compound; system; theory; remark; reaction energy per added molecule (on going from 2.61 to 3.49 per nm², negative if favourable) [eV]
bare rutile TiO2(110); ordered monolayer of the alcohol C10H5F17O (R-OH → RO* + H*, R = 1H,1H,2H,2H-perfluorodecyl, H* on a surface anion); optB88-vdW on rev-vdW-DF2 geometries; "not checked against measurements; sensitive to the slab's thickness; a small difference, which magnifies errors; at one density or more, protons moved, so the layer isn't quite the equation's product"; -2.7